DFT results

| Compound | Symmetry | Case | Functional | Remark | VBM depth below vacuum [eV] |
|---|---|---|---|---|---|
| Bi2Sb2SeSTe4 | #8 | nanosheet, 3 layers thick | optB88-vdW | doubtful | 6.0 |